Simulation summary

HSE run on TaI2OF5 (space group #8) finished: calculated energy gap = 2.43 eV
HSE run on CuAlAsI (space group #25) finished: calculated energy gap = 1.18 eV
r2SCAN+rVV10 run on CsBrO3 (space group R3m) finished: volume = 19.2 Å³ per atom
r2SCAN+rVV10 run on Cs2RbAlAs2 (space group #72) finished: volume = 35.2 Å³ per atom
r2SCAN+rVV10 run on CaAl2Te4 (space group #97) finished: E_form = -0.90 eV/atom
an independent-particle absorption spectrum with spin-orbit coupling (r2SCAN, with HSE06's shift) run on CsLuSn2O6 (space group #63), gap: HSE06, wavelength: 589, thickness: 500 finished: calculated energy of the absorption threshold above the fundamental gap, including spin–orbit interaction = 0.28 eV, SOC-included refractive index at a wavelength of 589 nm = 1.74, birefringence at 589 nm with SOC = 0.106
r2SCAN+rVV10 run on NaIO3 (space group #62) finished: pressure coefficient of the mean refractive index = 24.60 10⁻³ per GPa, largest stress-optical coefficient = 44.89 per TPa, maximum acousto-optic figure of merit M_2 for longitudinal waves = 92.4 10⁻¹⁵ s³/kg, max. Brillouin FOM (n⁷p²/ρv) = 523.8 10⁻⁹ m² s/kg
r²SCAN run on Th4Sb3 (space group #220) finished: total magnetic moment per atom = 0.29 μB per atom